{"compound": "rhombohedral MoRh", "space_group": "R3̄m", "system": "under biaxial strain of -1% in the (0001) plane", "method": "PET-OMAD-S (machine-learned potential)", "E(ε) − E(0) [meV atom⁻¹]": 4.849, "mean biaxial stress (tension positive) [GPa]": -5.670}
{"compound": "Sc3Y2Al3N8", "space_group": "Cm", "method": "MACE-MPA-0 (machine-learned potential)", "wavenumber of the lowest-lying optical phonon at the Brillouin zone centre (negative if imaginary) [cm^-1]": -225.9}
{"compound": "tetragonal SrCo₂ZrO₆", "space_group": "P4/mmm", "system": "at 3 GPa", "method": "PBEsol", "lattice parameter a [Å]": 3.631, "cell length c [Å]": 7.495, "volumetric mass density [g cm⁻³]": 6.598, "mean nearest-neighbour (NN) spacing [Å]": 1.978, "shortest bond length from O to its first coordination sphere [Å]": 1.847, "distance from O to its farthest first-shell neighbor [Å]": 1.874}
{"compound": "cubic CaLaTi₂O₆", "space_group": "Fm3̄m", "method": "r2SCAN", "atomic volume [Å³/atom]": 11.8}
{"compound": "rutile-type IrO₂", "system": "+1.5% (001) biaxial strain, out-of-plane dimension fixed", "method": "vdW-DF-C09", "N(E) within ~0.2 eV of E_F [states/eV per atom]": 0.500, "E(ε) − E(0) [meV atom⁻¹]": 9.191, "mean biaxial stress (tension positive) [GPa]": 8.539}
{"compound": "zinc-blende GaSb", "system": "under biaxial strain of -4.5% in the (111) plane", "method": "CHGNet 0.3.0+D3(BJ) (machine-learned potential)", "E(ε) − E(0) [meV atom⁻¹]": 8.275, "mean biaxial stress (tension positive) [GPa]": -1.327}
{"compound": "hcp La", "space_group": "P6₃/mmc", "method": "PBEsol", "remark": "doubtful", "N(E) within ~0.2 eV of E_F [states/eV per atom]": 1.756, "average Fermi velocity [10⁵ m/s]": 3.350}
{"compound": "Mg2PdIn", "space_group": "F-43m", "method": "WC", "atomic volume [Å³/atom]": 18.3}